First-principles data

Crystal, Space group, System, Functional, "Distance from the Mn atom to its nearest neighbour, As (charge 0) [Å]", Displacement of the Mn atom from the lattice site (charge 0) [Å], "Distance from the Mn atom to its nearest neighbour, As (charge -1) [Å]", Displacement of the Mn atom from the lattice site (charge -1) [Å]
Al8SbAs7, "F-43m, #216", "Mn dopant on an Al site (MnAl), site 16e of an ordered alloy, neighbours 3×As and 1×Sb, ⟨d⟩ = 2.49 Å", r2SCAN, 2.46, 0.16, 2.49, 0.16